crystal; space group; method; remark; mixing enthalpy with respect to R-3 RbNbCl6 and R-3 RbNbI6 [meV per atom]
NbRbI2Cl4; P-1; GGA-PBEsol; doubtful: the cell and its end members may not have kept one structure; 12.35